Calculated properties

Calculations on the gas-phase ion-pair formation e⁻ + MoO2Cl2(OMe2) → MoO2Cl(OMe2)⁺ + Cl⁻ + e⁻ with r²SCAN-D4//ωB97X-D3(BJ) (remark: not checked against measurements) yield a thermochemical threshold energy at 0 K of 7.16 eV.
Calculations on an interstitial O2 in amorphous InGaZnO_x (In:Ga:Zn = 3:2:1) (defect charge state 0, spin-1 O2 molecule, neither O metal-bound) with DFT (r2SCAN) (remark: a learned potential made the glass) yield a O-O bond length of 1.212 Å, a highest harmonic wavenumber of the defect's atoms, with the host held of 1507 cm-1 and a mean Bader charge of that O of -0.08 e.
With B2GP-PLYP-D3(BJ)//ωB97X-D3(BJ), we obtain for the gas-phase dissociative electron attachment e⁻ + CuCp(C2Me2) → Cu(C2Me2) + Cp⁻ (C2Me2: 2-butyne) (remark: not checked against measurements) a thermochemical threshold energy at 0 K of 1.91 eV.
With DLPNO-CCSD(T)/CBS//B3LYP-D4 plus ωB97M-V/SMD solvation, we obtain for the aqueous oxidation of the Si-H bond of Si(OSiH3)3-H (a cluster model of silicon's native oxide) by H2O2 (3 additional explicit water molecules, 1 M etchant, stepwise oxidation) (remark: this method missed its lab check) a Gibbs energy barrier at 25 °C (largest rise from the reactants or any minimum reached first) of 126.7 kJ/mol and a log10 of the Eyring rate per bond in s⁻¹ (25 °C, 1 mol/L of etchant) of -9.4.
With rev-vdW-DF2, we obtain for CH3C(CH2)CHC(CH2)CH2* + O* -> CH3C(CH)CHC(CH2)CH2* + OH* on Ru (10-15) (remark: not checked against measurements) a reaction energy (each species adsorbed separately) of 0.48 eV.
Calculations on a free-standing (111) film of 8 cation layers cut from cubic (fluorite, Fm-3m) CeO2 (bare) with one-shot HSE06 on r²SCAN+rVV10 orbitals and geometries (remark: this method missed its lab check; the k-mesh can miss a band edge) yield an ionisation energy (from the bulk band edge, mean of both faces) of 7.24 eV.
With r²SCAN+rVV10, we obtain for a perovskite cell of 4 SrTiO3 units with 3 of its strontium atoms replaced by barium (lowest arrangement found, (111) film at -2% biaxial strain, space group Pm) (remark: not checked against measurements; for one orientation of the dopants) a share of O in the valence band edge of 0.99, a share of Ti in the conduction band edge of 0.91 and a share of O in the conduction band edge of 0.06.
With harmonic transition-state theory on r²SCAN+rVV10//rev-vdW-DF2, we obtain for the reaction chain-C6* → CCCC* + C2* on Si-terminated IrSi(011) (axes b < a < c) (chain-C6: a chain of bare carbon atoms) (remark: the same calculation in rev-vdW-DF2 missed its lab check on barriers) a log10 of the forward rate constant in s⁻¹ (200 °C) of -4.5, a log10 of the forward rate constant in s⁻¹ (300 °C) of -1.5, a log10 of the forward rate constant in s⁻¹ (400 °C) of 0.6 and a log10 of the backward rate constant in s⁻¹ (300 °C, per site at unit coverages) of 1.5.
Calculations on Br(O) in rock-salt MgO (+1 charge state, 1 × 10²⁰ defects per cm³, at 300 K within the relaxation time approximation, excluding scattering by free carriers) with PBEsol (partly with r²SCAN force constants) + T-matrix and Boltzmann transport (remark: the same calculation in r2SCAN missed its lab check on dopants that give free carriers; the defect's scattering is probably a little low) yield a phonon frequency (below which 50% of the heat is carried) of 5.7 THz and a phonon mean free path (below which 50% of the heat is carried) of 27 nm.
With DD-PBE0 on HSE06 geometries, we obtain for the V(O)–C(Si) center in low quartz (SiO2) (charge -1, spin 1/2, about C1 symmetry, nucleus: Si with 5 O at 1.64 to 1.88 Å, 2.79 Å from the atom with the most spin) a net spin on the atom (in its Voronoi cell) of 0.016 electrons.
Calculations on gas-phase negative ion formation via e⁻ + AlH2F → AlH2 + F⁻ with ωB97M-V//ωB97X-D3(BJ) (remark: not checked against measurements) yield a thermochemical threshold energy at 0 K of 3.49 eV.
Calculations on Ca3Au [Pnma] (r2SCAN-relaxed structure, c < a < b) with LAK yield a ballistic conductance per area (across the (111) plane) of 0.344 ×10¹⁵ S/m².
Calculations on an In atom (neighbours O at 2.10, 2.11, 2.12, 2.14 and 2.15 Å; nearest metal In at 3.09 Å) in InGaZnO4 in a low-density amorphous state at 4.75 g/cm³ (sample 7, generated by quenching, no defect introduced) with HSE06 ΔSCF on r²SCAN geometries (remark: not checked against measurements; a learned potential made the glass) yield a core-level In 3d binding-energy shift (relative to its element's mean in the defect-free film) of -0.35 eV.
With PBE0-D3(BJ)//ωB97X-D3(BJ), we obtain for NbF5 + BCl3 → NbClF4 + BCl2F (gas-phase ligand exchange) (remark: not checked against measurements) a reaction enthalpy at 298 K of -31.5 kJ/mol.
With r²SCAN+rVV10, we obtain for the band of the antisymmetric deformation of CH3 bonded to Si (2 modes per cell) at the reacting site after the step SiH3CH3(g) → SiH2CH3* + H* (at the two atoms of one dimer (bare Si and bare Si)) on clean, 2×1-reconstructed (001) face of silicon (2.4 nm² supercell) (remark: not checked against measurements; this method's intensities are noisy on Si and Ge, and weak ones by twofold or more; the product may have lower forms) an infrared intensity (per cell, field normal to the surface) of 3.5 km/mol.
With PBEsol on HSE06 geometries, we obtain for Sb(Hf) in ordered Hf0.5Zr0.5O2 [Pc] (polar orthorhombic phase, Hf and Zr in alternate (001) planes, charge -2, spin 1/2, about C1 symmetry, nucleus: O with 2 Zr at 2.11 to 2.16 Å, 1 Hf at 2.19 Å and 1 Sb at 2.36 Å, 5.43 Å from the atom with the most spin) (remark: this charge is never the stable one; a lower, rearranged state exists) an isotropic ¹⁷O hyperfine coupling a of -9.01 MHz, an axial ¹⁷O hyperfine coupling b (A∥ = a + 2b) of -0.53 MHz, a quadrupole coupling eQVzz/h of ¹⁷O of -0.66 MHz and a net spin on the atom (in its Voronoi cell) of 0.007 electrons.
With DFT (r2SCAN), we obtain for Cl on O's site in amorphous In-Ga-Zn oxide (In:Ga:Zn = 4:2:3) (mean over sites) (remark: a learned potential made the glass; not checked against measurements; some of its traps are shallow in r2SCAN, and may ionise in a larger cell) a transition level below conduction band (+1/-1) of -1.11 eV.
Calculations on an In atom (neighbours O at 2.06, 2.10, 2.18, 2.23, 2.32 and 2.33 Å; nearest metal Ga at 2.98 Å; 5.95 Å from the defect) at an O vacancy (charge +1; the missing O was bonded to 4 Ga; nearest metals Ga at 1.9 Å, Ga at 2.3 Å, Ga at 2.3 Å, Ga at 2.4 Å and Ga at 3.2 Å) in amorphous In-Ga oxide (In:Ga = 1:2) with DFT (r2SCAN) (remark: not checked against measurements; a learned potential made the glass; this method's Ga and In couplings were 30 to 70% too small in two measured radicals; the isotropic part lacks core polarization; this form is never the stable one in HSE06) yield an isotropic ¹¹⁵In hyperfine coupling of 19.3 MHz, a principal ¹¹⁵In hyperfine value (smallest in size) of 16.5 MHz, a principal ¹¹⁵In hyperfine value (middle in size) of 17.3 MHz and a principal ¹¹⁵In hyperfine value (largest in size) of 24.2 MHz.
Calculations on the reaction PhSH → SPh* + H* (by S-H scission; PhSH = benzenethiol) on bare Cu(111) (0.88 nm² cell, gas at 10 Pa) with transition-state theory on rev-vdW-DF2//r²SCAN+rVV10 (remark: this method missed its lab check on sticking probabilities; assumes that the H is carried off) yield a log10 of the net rate per site in s⁻¹, ignoring competing reactions (150 °C) of 4.3, a log10 of the net rate per site in s⁻¹, ignoring competing reactions (250 °C) of 4.0, a log10 of the net rate per site in s⁻¹, ignoring competing reactions (350 °C) of 3.5 and a log10 of the net rate per site in s⁻¹, ignoring competing reactions (450 °C) of 3.1.
With r²SCAN+rVV10, we obtain for a surface Zr atom (bonded to 5 O; 0.9 Å below the surface's top heavy atom; one of 4 alike) of clean monoclinic ZrO2(001) surface (remark: the surface is metastable, as it has a lower form) a shortest bond length Zr-O of 1.97 Å and a longest bond length Zr-O of 2.29 Å.
With ωB97M-V//ωB97X-D3(BJ), we obtain for gaseous TaCl2Br2 (name: dibromodichlorotantalum) a Ta 5d share of the extra electron's orbital in the relaxed anion of 70 %, a Br 4p share of the extra electron's orbital in the relaxed anion of 12 %, a Cl 3p share of the extra electron's orbital in the relaxed anion of 11 %, a share of the extra electron's orbital in the relaxed anion that lies outside the free atoms' occupied shells of 7 % and a root-mean-square radius of the extra electron's orbital in the relaxed anion of 1.7 Å.
Calculations on loss of one N atom from adsorbed CH3C(CH2)(CH3)N to the surface, forming CH3C(CH2)CH3* and N*, on Si-terminated TaSi2(10-12) with optB88-vdW//rev-vdW-DF2 (remark: the same calculation in rev-vdW-DF2 missed its lab check; the surface itself rearranges; the barrier may be far too high, as the path may not begin at the reactant's lowest pose) yield an activation barrier from the adsorbed reactant of 0.73 eV.
Calculations on B(i) in zeta-Nb2O5 (Δμi = 0 for all elements, relative to the elemental phases) with hybrid DFT (HSE06) (remark: a lower state may be missing; not checked against measurements) yield a formation energy with Fermi level in mid gap of -4.62 eV, a most stable charge with Fermi level in mid gap of 3 e, a formation energy with Fermi level at valence band top (charge +3) of -10.88 eV, a formation energy with Fermi level at valence band top (charge +2) of -7.45 eV and a formation energy with Fermi level at valence band top (charge +1) of -3.65 eV.
With PBEsol on HSE06 geometries, we obtain for Mn(Ga) in hexagonal GaN (charge -1, spin 5/2, about C3v symmetry, nucleus: Ga with 4 N at 1.90 to 1.96 Å, 3.19 Å from the atom with the most spin, mean of 6 alike) (remark: the isotropic part lacks core polarization) an isotropic ⁶⁹Ga hyperfine coupling a of 11.8 MHz and an axial ⁶⁹Ga hyperfine coupling b (A∥ = a + 2b) of 0.57 MHz.